Calculated properties

According to r2SCAN+rVV10, a freestanding HfO₂ membrane with (011) faces and 6 cation layers, derived from the monoclinic P21/c polymorph (bare surfaces) (remark: not checked against measurements; the k-mesh can miss a band edge) has an electron affinity from the bulk CBM, averaged over both surfaces of 1.80 eV.

According to HSE06 on r2SCAN+rVV10 geometries, a vacuum-separated ZrO₂ (010) slab containing 6 cation planes and constructed from the non-centrosymmetric orthorhombic structure (space group Pca2_1) (polar axis along c, 2 O per surface replaced by 2 F each, per 27 Å² cell) (remark: not checked against measurements; it may have no barrier to the lower form; only metastable; the k-mesh can miss a band edge) has an electron affinity from the bulk band edge for the surface with the higher vacuum level of 5.16 eV and a depth of the bulk conduction band minimum below vacuum on the lower-vacuum-level side of 3.20 eV.

According to one-shot HSE06 on r2SCAN+rVV10 orbitals and geometries, a freestanding anatase-phase (I41/amd) TiO₂ nanosheet with (112) faces and 3 cation layers (bare surfaces) (remark: not checked against measurements; one-shot gaps come out too wide in this compound; the k-mesh can miss a band edge) has an electron affinity from the bulk CBM, averaged over both surfaces of 4.83 eV.

At the one-shot HSE06 on r2SCAN+rVV10 orbitals and geometries level, a free-standing (110) film of 6 cation layers cut from tetragonal (P42/nmc) Hf0.5Zr0.5O2 (indexed on a 3.6 × 3.6 × 5.2 Å cell, Hf and Zr in alternate planes, with 2 × (O added as a peroxide) on each face per 26 Å² cell) (remark: not checked against measurements; it may have no barrier to the lower form; only metastable; the k-mesh can miss a band edge) shows an electron affinity from the bulk CBM, averaged over both surfaces of 4.26 eV.

According to one-shot HSE06 on r2SCAN+rVV10 orbitals and geometries, the 12-cation-layer free-standing (110) slab of NaCl-type GaN (Fm-3m) (bare surfaces) (remark: not checked against measurements; it may have no barrier to the lower form; only metastable; the k-mesh can miss a band edge) has an electron affinity from the bulk CBM, averaged over both surfaces of 4.33 eV.

At the one-shot HSE06 on r2SCAN+rVV10 orbitals and geometries level, a free-standing fluorite (Fm-3m) CeO₂(100) slab with 6 cation layers (4 H₂O adsorbed on each surface per 29 Å² cell) (remark: not checked against measurements; some molecules are loosely bound and turn easily; sensitive to the arrangement of H; one-shot gaps come out too wide in this compound; the k-mesh can miss a band edge) shows an electron affinity from the bulk CBM, averaged over both surfaces of 3.40 eV.

According to HSE06 on r2SCAN+rVV10 geometries, a free-standing (110) film of 7 cation layers cut from rock salt (Fm-3m) MgO (bare) (remark: not checked against measurements; the k-mesh can miss a band edge) has an electron affinity from the bulk CBM, averaged over both surfaces of -0.18 eV.

According to r2SCAN+rVV10, free-standing α-Ga₂O₃ in the corundum structure (R3̄c, (011̄2) slab, thickness = 6 cation layers) (Miller indices referred to a 5.0 × 5.0 × 13.4 Å cell, clean surface) (remark: not checked against measurements; the k-mesh can miss a band edge) has an electron affinity from the bulk CBM, averaged over both surfaces of 3.76 eV.

According to HSE06 on r2SCAN+rVV10 geometries, an unsupported 3-cation-layer slab model of the rutile (P42/mnm) SnO₂ (100) surface (bare surfaces) (remark: not checked against measurements; the k-mesh can miss a band edge) has an electron affinity from the bulk CBM, averaged over both surfaces of 6.29 eV.

According to r2SCAN+rVV10, a free-standing (001) film of 6 cation layers cut from θ (C2/m) Al2O3 (indexed on a 11.8 × 2.9 × 5.6 Å cell, 2×1 cell, with 3 H2O taken up on each face per 34 Å² cell) (remark: not checked against measurements; some molecules are loosely bound and turn easily; sensitive to the arrangement of H; the k-mesh can miss a band edge) has an electron affinity from the bulk band edge for the surface with the higher vacuum level of 1.82 eV and a depth of the bulk conduction band minimum below vacuum on the lower-vacuum-level side of 1.34 eV.